Computed values

hexagonal Au2Nb [P6/mmm], under biaxial strain of +3% in the (0001) plane, other dimensions fixed | DFT-r2SCAN (remark: doubtful) | mean Fermi velocity: 5.602 10⁵ m/s
tetragonal Au2Ti [I4/mmm], under biaxial strain of +1.5% in the (110) plane, other dimensions fixed | AM05 | mean Fermi velocity: 1.918 10⁵ m/s
hexagonal HgTe [P6_3/mmc] | DFT-PBEsol (remark: doubtful) | mean Fermi velocity: 3.295 10⁵ m/s
WO2 [Fm-3m] | rev-vdW-DF2 | mean Fermi velocity: 2.014 10⁵ m/s
orthorhombic AgHg3 [Pmm2], in the Au3Ag lattice | HISS (remark: doubtful) | mean Fermi velocity: 12.69 10⁵ m/s
tetragonal Pt2CoCr [P4/mmm], +1.5% (001) biaxial strain | DFT-r2SCAN (remark: doubtful) | mean Fermi velocity: 2.772 10⁵ m/s
cubic PtYb [Pm-3m], -1.2% (111) biaxial strain | AM05 | mean Fermi velocity: 0.391 10⁵ m/s
B2 CoGa [Pm-3m], +2.4% uniaxial strain along [001] | DFT-r2SCAN | mean Fermi velocity: 2.847 10⁵ m/s | energy relative to the unstrained cell: 2.713 meV/atom | uniaxial stress, positive in tension: 2.256 GPa
orthorhombic PbSiC2 [Pmm2] | r2SCAN+rVV10 (remark: doubtful) | mean Fermi velocity: 7.141 10⁵ m/s
HfPo [P63/mmc] | DFT-r2SCAN (remark: doubtful) | mean Fermi velocity: 4.079 10⁵ m/s
L12 Ni3Sn [Pm-3m], -0.5% biaxial strain in the (001) plane | PBEsol+SOC | mean Fermi velocity: 1.453 10⁵ m/s
hcp Ti | DFT (LDA) | mean Fermi velocity: 2.422 10⁵ m/s
hexagonal Au2Ba [P6/mmm] | r2SCAN+SOC (remark: doubtful) | mean Fermi velocity: 6.609 10⁵ m/s
orthorhombic AlPd3 [Cmmm] | DFT-PBEsol (remark: doubtful) | mean Fermi velocity: 3.895 10⁵ m/s
orthorhombic Zn2Au [Immm], in the AuAg2 lattice | optB88-vdW (remark: doubtful) | mean Fermi velocity: 11.37 10⁵ m/s
monoclinic GaAu [P2_1/m] | DFT-PBEsol (remark: doubtful) | mean Fermi velocity: 9.125 10⁵ m/s
B2 YSb | MS2 (remark: doubtful) | mean Fermi velocity: 3.516 10⁵ m/s
orthorhombic AuEu [Cmcm] | DFT (LDA) | mean Fermi velocity: 1.656 10⁵ m/s | spin polarisation near the Fermi level: 71.24 % | largest spin moment on one atom: 6.729 μB
tetragonal AgCu3 [I4/mmm], in the Cu3In lattice | DFT-r2SCAN (remark: doubtful) | mean Fermi velocity: 11.24 10⁵ m/s
monoclinic ordered Sn0.5Ge0.5 [C2/m], -2.4% (010) biaxial strain | revTPSS (remark: doubtful) | mean Fermi velocity: 9.188 10⁵ m/s
B2 ZnYb [Pm-3m] | DFT (LDA) | mean Fermi velocity: 2.605 10⁵ m/s
rhombohedral ZrCaPI [R3m], in the SrZrPI lattice | DFT-HSE06 | mean Fermi velocity: 1.701 10⁵ m/s
cubic GaFe2Ti [Fm-3m], +1.5% (001) biaxial strain | DFT-PBEsol | mean Fermi velocity: 1.942 10⁵ m/s | spin polarisation near the Fermi level: -81.23 % | largest spin moment on one atom: 0.600 μB | energy relative to the unstrained cell: 5.153 meV/atom | mean in-plane stress, positive in tension: 4.878 GPa
TiSiC2 [Pmm2], on the lattice of PbSiC2 | DFT (LDA) (remark: doubtful) | mean Fermi velocity: 2.732 10⁵ m/s